Within r²SCAN ΔSCF, an O atom (of a hydroxyl; neighbours Zn at 1.92 Å (which has 4 O), Zn at 1.99 Å (5 O); H at 0.964 Å; 0.96 Å from the defect) at interstitial H (charge +1; as a hydroxyl; nearest metals Zn at 2.4 Å, Zn at 2.5 Å, Zn at 2.7 Å, Ga at 3.1 Å and Ga at 3.1 Å) in non-crystalline In–Ga–Zn oxide with [In]:[Ga]:[Zn] = 1:2:1 (remark: a learned potential made the glass; without the cell's charged background, about 0.2 eV higher per unit of positive charge) is found to have an O 1s XPS binding energy shift vs. the mean over O atoms in the defect-free film of 1.32 eV. An O atom (bonded to 2 In and 2 Zn; 3.73 Å from the defect) at an O vacancy (charge +2; the missing O was bonded to 1 In, 1 Ga and 2 Zn; nearest metals Ga at 2.0 Å, Zn at 2.1 Å, Zn at 2.2 Å, In at 2.4 Å and Ga at 3.5 Å) in InGaZnO4 with an amorphous structure was studied in HSE06 on r²SCAN geometries (remark: such values missed their lab check; a learned potential made the glass), where its ¹⁷O C_Q equals -2.30 MHz. Within PBE0-D3(BJ)//ωB97X-D3(BJ), the gas-phase dissociation V(O)Me → VMe + O (remark: not checked against measurements) is found to have a dissociation energy at 0 K of 6.14 eV. The reaction NH2(surface) + 1/2 Br2(g) → Br(surface) + 1/2 N2(g) + H2(g) on amorphous Si3N4 with NH2 and NH (rearranged, 0.9 NH2/nm² replaced by Br) (1.16 nm² cell) was studied in r²SCAN+rVV10 (remark: not checked against measurements; its edge-sharing tetrahedra may be unusually reactive; one patch of a glass that a learned potential made), where its mean reaction energy between zero coverage and this coverage equals -0.05 eV. One NH3 molecule in hydrogenated amorphous silicon, with 10% H (modelled as H12Si108) (at one cell's bottleneck, in a ring of 12 Si atoms, centred 2.25 Å from the nearest atom of the undisturbed glass, closest contact H to H 1.79 Å) was studied in rev-vdW-DF2 on r²SCAN+rVV10 geometries (remark: not checked against measurements; a learned potential made the glass; bonds of the glass change; for the intact gas, which may also react with the glass; another electronic state may be lower; a lower path may be missing), where its bottleneck energy of the easiest permeation path through the glass, relative to the permeant in vacuum equals 2.50 eV. The etch step *OH + *OH → *O + H2O(g) (H2O forming from OH and a neighbouring OH; once the site has reacted with 2 HBr) on clean α-Al2O3(0001) surface (1.37 nm² cell) was studied in r²SCAN+rVV10 (remark: not checked against measurements; the initial surface may have a lower form; the product is barely a minimum), where its reaction energy (to the adsorbed products, before desorption) equals 1.51 eV. Within r²SCAN, the O-doped Σ3 (112)[1-10] symmetric tilt grain boundary of fcc Cu (interstitial, 1.6 solute atoms per nm²) is found to have a min. O-Cu interatomic distance, d_min of 1.95 Å, a net Bader charge of the O solute atom of -1.11 e and an expansion normal to the boundary relative to the clean boundary of 0.20 Å. the gas-phase reaction GaH2(NEtMe) → GaH2 + NEtMe was studied in a collision-limit estimate on CCSD(T)//PBE0-D3(BJ) (remark: not checked against measurements), where its upper-bound log10 k(p→∞) at 200 °C, with k in s⁻¹ equals -19.5, its upper-bound log10 k(p→∞) at 300 °C, with k in s⁻¹ equals -12.9 and its upper-bound log10 k(p→∞) at 400 °C, with k in s⁻¹ equals -8.2.